rev-vdW-DF2//r2SCAN+rVV10 gives the reaction Zr* + 4 F* + 2 NH3(g) → Zr vacancy + ZrF2(NH2)2(g) + 2 HF(g) at a top Zr atom (originally bonded to 6 F; already out on the surface, 6.4 Å from its lattice site) on fluorinated monoclinic ZrO₂(-111) surface at a F coverage of 18.0 nm⁻² (in a rebuilt form of the surface, 1.33 nm² cell) (remark: r2SCAN+rVV10 missed its lab check on which materials etch; the surface has many rebuilt forms, and lower ones may exist; the surface is metastable, as it has a lower form) an overall reaction energy per atom removed of 4.48 eV. ωB97M-V//r2SCAN+rVV10 predicts that the reaction Al* + 3 F* + 3 Ga(NMe2)3(g) → Al vacancy + Al(NMe2)3(g) + 3 GaF(NMe2)2(g) at a top Al atom (originally bonded to 6 F) on six-coordinate site of α-AlF₃(01-12) (1.92 nm² cell) (remark: r2SCAN+rVV10 missed its lab check on which materials etch) has an overall reaction energy per atom removed of 6.51 eV. HSE06-D3(BJ)//r2SCAN+rVV10 gives the etch reaction MgO(s) + 2 HCl(g) + en(g) → MgCl2(en)(g) + H2O(g) (en = ethylenediamine) of periodic bulk crystal of MgO in Fm-3m (remark: only r2SCAN+rVV10 has a lab check's verdict) an overall reaction energy per atom removed of -0.63 eV. HSE06-D3(BJ)//r2SCAN+rVV10 gives the etch reaction ScF3(s) + 3 Htfac(g) → Sc(tfac)3(g) + 3 HF(g) (tfac = trifluoroacetylacetonate) of bulk ScF3 in Pm-3m (remark: only r2SCAN+rVV10 has a lab check's verdict) an overall reaction energy per atom removed of 2.21 eV.